{"formula": "AgNi2Cr", "sg": "P4/mmm, #123", "case": "at 5 GPa", "xc": "HSE", "remark": "without LO-TO splitting", "highest zone-center phonon frequency [cm⁻¹]": 307}